Calculated properties

PET-MAD-S 1.6 (machine-learned potential) gives Ta3Al2Si4 (C2, No. 5) a Hill-averaged shear modulus GH of 111.0 GPa, an E_Hill of 268.1 GPa, a Poisson's ratio νH in the Hill approximation of 0.207, a longitudinal acoustic velocity (polycrystalline average) of 5.842 km s⁻¹, an aggregate shear-wave velocity VS of 3.550 km s⁻¹ and a ΘD (elastic) of 475.1 K. AM05 gives Zr2AuAg (Pmmm, No. 47) a DOS near EF (about ±0.2 eV) of 0.996 states/eV per atom and an average band velocity magnitude at EF of 4.524 10⁵ m/s.